Crystal, Space group, Method, Remark, Bulk over shear modulus, Longitudinal sound speed [km/s], Transverse sound speed [km/s], Mean sound speed [km/s], Debye temperature [K], Minimum lattice thermal conductivity [W/(m K)]
In2Ti6Si2O(PO4)12, R-3, r²SCAN, -, 1.60, 6.86, 4.01, 4.45, 561, 1.5
Y4P3S, "I4/mmm, tetragonal", r²SCAN, "metallic, and in good metals electrons carry most of the heat", 1.41, 6.40, 3.87, 4.27, 451, 0.99
Sr2LaYSe4, P2/m, r2SCAN+rVV10, "metallic, and in good metals electrons carry most of the heat", 1.68, 4.56, 2.63, 2.92, 287, 0.60
Y3WAl3Ge2, P-62m, r²SCAN, "metallic, and in good metals electrons carry most of the heat", 1.45, 5.41, 3.24, 3.59, 391, 0.89
NbMnPd6, P4/mmm, r²SCAN, "metallic, and in good metals electrons carry most of the heat", 2.21, 5.26, 2.79, 3.12, 376, 0.99
Ca4La, R-3m, r²SCAN, "metallic, and in good metals electrons carry most of the heat", 1.77, 3.79, 2.15, 2.39, 204, 0.37
LaCr2B6, "Immm, orthorhombic", r²SCAN, "metallic, and in good metals electrons carry most of the heat", 1.03, 8.72, 5.67, 6.22, 868, 2.5
CrMnFeSb, "F-43m, cubic", r²SCAN, "metallic, and in good metals electrons carry most of the heat", 2.03, 4.64, 2.53, 2.82, 343, 0.90